Relaxed structures from a DFT study of S on P's site at the In core of the 90° Shockley partial in InP (F-43m)

They can include metastable forms and reference structures, such as a clean host or a free molecule. Learned potentials proposed many of the starting structures, and made any amorphous part.

The defect in the dipole's cell (In288P287S, charge +1), relaxed in r2SCAN:
576
Lattice="20.4103 -20.5032 0.021 22.9027 20.5032 -0.0398 0 0 16.707" pbc="T T T"
In 23.607 -16.644 0.016
P 11.418 -10.666 0.023
P 21.139 -7.261 0.002
P 28.304 -7.265 0
In 8.953 -6.381 0.021
In 23.549 -6.397 -0.001
In 30.704 -6.432 0.022
P 30.784 -3.865 0.009
P 37.694 -3.931 -0.001
P 8.861 -3.811 0.039
P 23.697 -3.837 -0.005
In 3.964 -2.986 0.021
In 18.936 -2.985 -0.004
P 36.878 2.937 -0.008
P 22.072 2.991 -0.012
In 17.374 3.898 -0.007
In 24.489 3.866 -0.014
P 17.439 6.441 0.003
P 24.6 6.422 -0.007
P 31.884 6.362 0.039
In 19.831 7.281 -0.006
In 27.02 7.266 0
In 34.307 7.252 -0.007
P 12.647 9.787 -0.015
P 19.842 9.832 0.002
P 27.054 9.829 -0.005
In 15.042 10.624 0.031
In 22.237 10.693 -0.01
In 29.473 10.682 0.008
P 29.441 13.249 -0.013
P 22.185 13.252 -0.016
In 17.392 14.023 -0.004
In 24.589 14.103 -0.019
In 19.639 17.493 -0.032
P 3.554 -0.442 0.067
In 8.236 0.435 0.113
In 31.867 3.782 0.113
P 15.006 13.172 0.087
In 14.55 0.589 0.188
In 33.186 -3.088 0.288
P 33.936 -0.616 0.902
In 12.061 0.593 1.461
P 36.008 -0.629 1.742
P 12.759 -3.723 1.936
In 12.678 -6.304 2.032
P 30.054 -0.498 2.006
In 25.39 0.447 1.99
In 40.851 0.45 2.035
P 11.418 3.031 2.01
In 6.749 3.896 2.035
In 13.783 3.94 2.046
In 9.066 7.283 2.029
P 22.85 20.058 2.04
P 17.624 -17.506 2.088
In 20.032 -16.644 2.095
P 19.912 -14.092 2.091
P 27.084 -14.064 2.061
In 15.029 -13.265 2.098
In 22.316 -13.235 2.091
P 15.037 -10.685 2.094
P 22.286 -10.681 2.087
P 29.449 -10.681 2.075
In 31.86 -9.9 2.087
In 10.216 -9.766 2.117
In 17.465 -9.823 2.094
In 24.686 -9.82 2.086
P 31.846 -7.362 2.092
P 17.519 -7.257 2.099
P 24.723 -7.266 2.085
P 10.234 -7.176 2.107
In 19.947 -6.403 2.092
In 27.122 -6.421 2.084
P 27.229 -3.863 2.075
P 5.218 -3.825 2.115
P 20.102 -3.843 2.097
In 36.515 -3.143 2.102
In 22.527 -2.966 2.079
In 29.625 -3.039 2.094
In 15.289 -2.928 2.058
P 15.902 -0.439 2.115
P 22.948 -0.426 2.057
In 4.77 0.447 2.147
In 18.279 0.427 2.105
P 4.385 2.985 2.073
P 18.505 2.983 2.081
P 25.709 2.994 2.062
In 35.544 3.722 2.079
In 28.163 3.825 2.072
In 20.899 3.854 2.081
P 35.508 6.32 2.069
P 21.004 6.41 2.084
P 28.243 6.393 2.081
P 13.838 6.472 2.08
In 30.676 7.239 2.132
In 16.245 7.261 2.092
In 23.404 7.279 2.084
P 16.245 9.806 2.114
P 23.436 9.838 2.082
P 30.706 9.822 2.096
In 18.636 10.66 2.093
In 25.845 10.693 2.083
P 18.586 13.213 2.093
P 25.81 13.256 2.073
In 20.971 14.084 2.076
In 28.225 14.116 2.083
P 20.839 16.641 2.057
In 23.224 17.51 2.051
In 34.226 -6.541 2.222
In 7.636 -2.93 2.164
P 7.215 -0.391 2.264
P 33.034 2.885 2.25
P 34.167 -4.002 2.409
In 32.355 0.416 2.651
P 12.316 -0.422 3.852
In 28.832 0.429 4.038
In 37.086 0.428 3.99
In 11.647 -2.886 4.093
P 26.448 -0.438 4.129
P 39.569 -0.437 4.053
P 14.92 2.972 4.118
P 36.849 2.971 4.148
P 7.873 3.099 4.139
In 39.287 3.841 4.129
In 10.264 3.939 4.112
P 10.257 6.479 4.117
P 24.434 16.645 4.144
In 19.638 17.525 4.133
P 21.224 -17.517 4.181
In 23.62 -16.652 4.188
P 16.276 -14.103 4.179
P 23.506 -14.102 4.177
In 25.902 -13.251 4.169
In 18.695 -13.244 4.178
P 11.422 -10.679 4.196
P 18.677 -10.685 4.177
P 25.856 -10.7 4.171
In 28.252 -9.871 4.168
In 13.836 -9.768 4.173
In 21.091 -9.828 4.175
P 21.142 -7.27 4.174
P 28.25 -7.33 4.173
P 13.863 -7.183 4.154
In 30.662 -6.593 4.186
In 16.315 -6.365 4.183
In 23.547 -6.402 4.17
In 9.03 -6.243 4.199
P 30.643 -4.069 4.166
P 37.705 -3.905 4.204
P 16.434 -3.801 4.19
P 23.689 -3.846 4.166
P 9.067 -3.634 4.208
In 3.932 -2.995 4.192
In 18.903 -2.964 4.178
In 26.094 -2.985 4.161
P 3.532 -0.451 4.178
P 19.361 -0.433 4.233
In 1.129 0.437 4.153
In 14.715 0.401 4.193
In 21.793 0.437 4.175
P 29.358 2.949 4.183
P 22.086 2.988 4.164
In 17.311 3.831 4.161
In 24.504 3.856 4.154
P 17.407 6.389 4.179
P 24.615 6.419 4.164
P 31.88 6.352 4.243
In 19.802 7.248 4.172
In 34.309 7.236 4.164
In 12.654 7.289 4.168
In 27.034 7.278 4.166
P 12.641 9.827 4.173
P 19.827 9.804 4.176
P 27.08 9.848 4.165
In 15.051 10.613 4.21
In 22.222 10.674 4.171
In 29.501 10.727 4.177
P 22.173 13.232 4.164
P 29.51 13.311 4.162
In 17.394 14.042 4.188
In 24.573 14.089 4.159
In 31.85 3.773 4.333
P 15.027 13.152 4.264
In 8.36 0.586 4.393
In 32.929 -3.125 4.489
P 32.256 -0.635 5.128
In 10.85 0.587 5.654
P 30.177 -0.631 5.949
P 36.127 -0.501 6.137
In 40.816 0.435 6.146
In 29.586 -3.125 6.239
In 25.36 0.461 6.246
P 11.431 3.035 6.173
In 20.889 3.84 6.248
In 13.822 3.858 6.221
In 28.129 3.855 6.245
P 13.835 6.413 6.237
In 9.067 7.278 6.217
P 25.802 13.239 6.244
In 20.97 14.091 6.248
In 28.214 14.099 6.242
P 20.832 16.651 6.226
In 23.217 17.521 6.227
P 22.847 20.072 6.193
P 17.597 -17.517 6.261
In 20.012 -16.657 6.266
P 19.901 -14.101 6.269
P 27.083 -14.067 6.271
In 15.072 -13.221 6.268
In 22.308 -13.245 6.266
P 15.054 -10.654 6.257
P 22.278 -10.689 6.266
P 29.451 -10.68 6.258
In 31.855 -9.877 6.287
In 10.217 -9.77 6.282
In 17.48 -9.813 6.263
In 24.677 -9.828 6.257
P 17.532 -7.254 6.256
P 24.709 -7.275 6.261
P 31.846 -7.337 6.299
P 10.233 -7.182 6.281
In 19.956 -6.402 6.261
In 27.111 -6.449 6.264
In 12.674 -6.302 6.265
P 27.193 -3.895 6.261
P 5.201 -3.85 6.264
P 20.108 -3.847 6.255
P 12.743 -3.717 6.272
In 22.532 -2.976 6.257
In 36.508 -3.049 6.276
In 7.609 -2.924 6.269
In 15.252 -2.913 6.301
P 6.985 -0.437 6.321
P 22.954 -0.437 6.262
In 4.619 0.428 6.298
In 18.122 0.432 6.307
P 4.379 2.983 6.256
P 18.482 2.977 6.254
P 25.69 3.005 6.253
In 35.638 3.846 6.279
In 6.752 3.889 6.253
P 20.999 6.4 6.258
P 28.233 6.415 6.263
P 35.557 6.406 6.255
In 16.23 7.245 6.269
In 23.402 7.265 6.251
In 30.663 7.264 6.307
P 16.241 9.793 6.296
P 23.433 9.825 6.256
P 30.702 9.838 6.271
In 18.634 10.646 6.265
In 25.843 10.678 6.253
P 18.593 13.198 6.266
In 34.238 -6.53 6.367
P 15.658 -0.377 6.415
P 33.219 2.941 6.432
P 34.193 -3.986 6.486
In 33.847 0.465 6.822
P 10.569 -0.438 8.03
In 29.13 0.436 8.191
In 37.363 0.405 8.171
In 25.893 -13.198 8.341
P 25.874 -10.651 8.347
In 28.278 -9.818 8.343
P 13.896 -7.228 8.33
P 16.488 -3.842 8.345
P 23.698 -3.837 8.348
In 18.934 -2.985 8.35
In 26.104 -2.959 8.342
In 11.274 -2.905 8.261
P 19.362 -0.451 8.346
P 39.751 -0.453 8.283
P 26.644 -0.431 8.26
In 21.767 0.442 8.329
P 36.878 2.937 8.347
P 7.932 2.981 8.318
P 22.071 2.99 8.342
P 29.392 2.978 8.311
P 15 3.107 8.334
In 10.292 3.897 8.27
In 17.378 3.901 8.348
In 24.488 3.865 8.34
In 39.29 3.855 8.324
P 10.255 6.442 8.297
P 24.599 6.42 8.347
In 12.657 7.25 8.323
In 19.833 7.281 8.348
In 34.306 7.253 8.348
P 12.649 9.791 8.338
P 27.053 9.826 8.348
In 22.236 10.691 8.344
P 22.182 13.249 8.338
P 29.441 13.244 8.338
In 17.392 14.024 8.349
In 24.585 14.101 8.331
P 24.452 16.658 8.314
In 19.639 17.493 8.323
P 21.213 -17.519 8.355
In 23.606 -16.649 8.352
P 16.279 -14.09 8.361
P 23.509 -14.093 8.354
In 18.699 -13.235 8.359
P 11.417 -10.665 8.378
P 18.676 -10.675 8.357
In 13.844 -9.799 8.353
In 21.091 -9.82 8.354
P 21.139 -7.261 8.355
P 28.305 -7.264 8.353
In 8.951 -6.372 8.369
In 16.338 -6.396 8.35
In 23.549 -6.398 8.352
In 30.704 -6.431 8.375
P 30.784 -3.865 8.362
P 37.694 -3.93 8.353
P 8.855 -3.815 8.367
In 3.957 -2.982 8.355
P 3.526 -0.444 8.418
In 1.102 0.431 8.353
In 8.186 0.41 8.388
P 17.441 6.443 8.357
P 31.884 6.362 8.393
In 27.019 7.264 8.353
P 19.841 9.832 8.356
In 15.043 10.626 8.384
In 29.472 10.68 8.361
P 15.007 13.174 8.441
In 14.553 0.595 8.548
In 31.867 3.782 8.467
In 33.186 -3.087 8.642
P 33.936 -0.615 9.256
In 12.059 0.601 9.804
P 36.008 -0.629 10.096
P 12.756 -3.716 10.282
In 25.39 0.447 10.343
P 17.624 -17.506 10.443
In 20.032 -16.644 10.445
P 19.912 -14.092 10.445
P 27.083 -14.056 10.415
In 22.317 -13.235 10.44
P 15.037 -10.685 10.447
P 22.287 -10.681 10.44
P 29.449 -10.678 10.428
In 31.86 -9.899 10.44
In 17.465 -9.823 10.447
In 24.686 -9.819 10.439
P 31.846 -7.361 10.446
P 24.723 -7.265 10.438
In 19.947 -6.403 10.445
In 27.122 -6.421 10.437
In 12.678 -6.297 10.385
P 27.229 -3.863 10.428
P 20.102 -3.843 10.449
In 22.527 -2.967 10.432
In 29.625 -3.039 10.447
In 15.288 -2.929 10.411
P 30.053 -0.497 10.359
P 22.949 -0.426 10.41
In 40.851 0.45 10.396
P 4.387 2.989 10.416
P 11.421 3.039 10.362
P 18.505 2.983 10.436
P 25.709 2.994 10.415
In 35.543 3.723 10.434
In 28.163 3.826 10.426
In 6.75 3.905 10.371
In 13.786 3.944 10.398
In 20.899 3.854 10.436
P 35.508 6.32 10.423
P 21.004 6.411 10.439
P 28.244 6.394 10.436
P 13.84 6.476 10.432
In 9.066 7.285 10.376
In 16.247 7.263 10.445
In 23.405 7.279 10.438
P 23.436 9.839 10.435
In 18.636 10.661 10.446
In 25.846 10.694 10.434
P 18.587 13.214 10.448
P 25.811 13.257 10.424
In 20.971 14.085 10.429
In 28.226 14.118 10.426
P 20.84 16.642 10.412
In 23.225 17.511 10.401
P 22.85 20.059 10.404
In 15.029 -13.265 10.451
In 10.215 -9.763 10.471
P 17.52 -7.257 10.452
P 10.234 -7.171 10.457
P 5.219 -3.823 10.453
In 36.515 -3.143 10.456
In 7.637 -2.925 10.479
P 15.902 -0.441 10.473
In 18.279 0.427 10.462
In 4.773 0.451 10.467
In 30.677 7.24 10.486
P 16.246 9.808 10.468
P 30.707 9.823 10.451
In 34.227 -6.541 10.575
P 7.218 -0.388 10.609
P 33.034 2.886 10.604
P 34.168 -4.002 10.763
In 32.355 0.417 11.005
P 12.304 -0.407 12.208
In 37.084 0.428 12.345
In 11.666 -2.877 12.444
P 39.567 -0.437 12.41
In 28.832 0.429 12.391
P 21.227 -17.517 12.534
In 23.619 -16.647 12.524
P 16.276 -14.103 12.533
P 23.506 -14.098 12.531
In 18.695 -13.244 12.531
In 25.901 -13.245 12.52
P 11.422 -10.677 12.549
P 18.678 -10.685 12.53
P 25.855 -10.696 12.526
In 28.252 -9.87 12.52
In 13.836 -9.768 12.526
In 21.091 -9.828 12.528
P 21.142 -7.271 12.527
P 28.25 -7.329 12.527
P 13.864 -7.183 12.505
In 30.662 -6.593 12.54
In 16.317 -6.366 12.536
In 23.547 -6.402 12.524
In 9.033 -6.244 12.548
P 30.643 -4.069 12.52
P 16.436 -3.803 12.542
P 23.689 -3.846 12.519
P 9.073 -3.616 12.54
In 3.94 -2.995 12.524
In 18.905 -2.965 12.531
In 26.094 -2.985 12.514
P 3.562 -0.447 12.526
P 26.448 -0.438 12.482
In 1.139 0.439 12.509
In 14.712 0.406 12.545
In 21.795 0.438 12.529
P 29.358 2.949 12.537
P 14.92 2.975 12.47
P 22.088 2.989 12.518
P 36.85 2.972 12.503
P 7.864 3.092 12.483
In 17.312 3.832 12.515
In 39.287 3.841 12.483
In 10.26 3.943 12.455
In 24.505 3.858 12.508
P 17.408 6.39 12.533
P 24.617 6.421 12.518
P 10.252 6.48 12.468
In 34.31 7.237 12.518
In 12.653 7.286 12.519
In 19.804 7.25 12.526
In 27.035 7.282 12.52
P 12.64 9.825 12.527
P 19.829 9.806 12.53
P 27.081 9.853 12.518
In 22.224 10.677 12.524
In 29.503 10.731 12.53
P 22.177 13.236 12.517
P 29.511 13.318 12.511
In 17.394 14.042 12.542
In 24.578 14.092 12.509
P 24.442 16.651 12.496
In 19.638 17.526 12.487
P 37.705 -3.905 12.558
P 19.364 -0.433 12.587
P 31.88 6.353 12.597
In 15.05 10.612 12.564
P 15.027 13.152 12.618
In 8.416 0.584 12.676
In 31.85 3.773 12.687
In 32.929 -3.125 12.843
P 32.256 -0.635 13.482
In 10.865 0.589 14.032
P 30.177 -0.631 14.303
P 36.124 -0.502 14.49
In 40.818 0.436 14.499
P 11.419 3.04 14.524
P 22.855 20.073 14.547
P 17.601 -17.516 14.615
In 20.016 -16.655 14.619
P 19.901 -14.1 14.623
P 27.084 -14.061 14.624
In 15.072 -13.221 14.621
In 22.307 -13.244 14.62
P 15.054 -10.654 14.61
P 22.278 -10.688 14.62
P 29.451 -10.678 14.612
In 31.856 -9.877 14.641
In 10.218 -9.769 14.636
In 17.481 -9.813 14.617
In 24.677 -9.827 14.612
P 17.533 -7.254 14.61
P 24.708 -7.275 14.616
P 10.234 -7.176 14.634
In 19.957 -6.403 14.614
In 27.11 -6.449 14.618
In 12.678 -6.305 14.618
P 27.193 -3.895 14.615
P 5.207 -3.822 14.618
P 20.109 -3.848 14.608
P 12.75 -3.718 14.623
In 29.585 -3.125 14.593
In 7.64 -3.024 14.619
In 22.533 -2.975 14.61
In 36.507 -3.05 14.629
P 22.956 -0.437 14.615
In 25.362 0.461 14.599
P 4.386 3.011 14.609
P 18.483 2.978 14.608
P 25.691 3.006 14.607
In 20.891 3.842 14.602
In 35.637 3.846 14.632
In 6.764 3.901 14.595
In 13.821 3.854 14.573
In 28.13 3.856 14.598
P 13.83 6.409 14.591
P 21.001 6.403 14.611
P 28.233 6.417 14.616
P 35.557 6.406 14.608
In 16.228 7.242 14.623
In 9.07 7.282 14.571
In 23.405 7.27 14.605
P 16.24 9.792 14.65
P 23.438 9.833 14.609
P 30.702 9.841 14.624
In 18.634 10.645 14.619
In 25.849 10.688 14.606
P 18.594 13.198 14.619
P 25.811 13.254 14.597
In 20.972 14.092 14.602
In 28.226 14.108 14.595
P 20.837 16.653 14.579
In 23.223 17.522 14.581
P 31.846 -7.338 14.652
In 34.237 -6.531 14.721
In 15.262 -2.914 14.654
S 6.973 -0.452 14.712
In 18.124 0.433 14.66
In 4.562 0.471 14.652
In 30.664 7.266 14.661
P 34.192 -3.987 14.839
P 15.659 -0.377 14.764
P 33.219 2.941 14.786
In 33.845 0.465 15.176
P 10.564 -0.457 16.375
In 29.131 0.436 16.545
In 37.361 0.405 16.522
In 11.291 -2.929 16.621
P 39.749 -0.454 16.632
P 26.645 -0.431 16.614
In 10.293 3.895 16.63
P 21.218 -17.518 16.708
P 16.279 -14.089 16.714
P 23.51 -14.091 16.708
In 18.699 -13.234 16.714
In 25.894 -13.199 16.699
P 18.676 -10.675 16.711
P 25.874 -10.652 16.701
In 13.845 -9.801 16.706
In 21.09 -9.82 16.709
In 28.279 -9.818 16.698
P 13.897 -7.23 16.683
In 16.34 -6.397 16.704
P 16.49 -3.843 16.7
In 26.104 -2.959 16.696
P 19.364 -0.451 16.697
In 1.111 0.433 16.704
In 21.769 0.442 16.682
P 7.923 2.975 16.664
P 29.392 2.978 16.665
P 14.995 3.102 16.687
In 39.291 3.855 16.678
P 10.25 6.438 16.653
In 12.655 7.246 16.679
P 24.458 16.662 16.668
